{"compound": "Mo3Rh", "space_group": "No. 187", "method": "DFT (PBEsol)", "near-Fermi-level density of states (DOS, window half-width ≈ 0.2 eV) [states/eV per atom]": 0.993, "average band velocity magnitude at E_F [10⁵ m/s]": 3.948}
{"compound": "TaTi2C3", "space_group": "No. 164", "method": "DFT (PBE)", "near-Fermi-level density of states (DOS, window half-width ≈ 0.2 eV) [states/eV per atom]": 0.252}
{"compound": "rutile-type IrO2", "system": "at a pressure of 3 GPa", "method": "DFT (r2SCAN)", "near-Fermi-level density of states (DOS, window half-width ≈ 0.2 eV) [states/eV per atom]": 0.465}
{"compound": "B32 LiAl", "system": "(001) in-plane biaxial strain of -2%", "method": "DFT (PBEsol)", "near-Fermi-level density of states (DOS, window half-width ≈ 0.2 eV) [states/eV per atom]": 0.178, "average band velocity magnitude at E_F [10⁵ m/s]": 5.692, "isotropically averaged Drude plasma energy [eV]": 3.176, "Drude ħω_p (ab-plane component) [eV]": 3.038, "intraband plasma frequency ω_p (E ∥ c) [eV]": 3.434, "direction-averaged ρλ [10⁻¹⁶ Ω m²]": 30.72}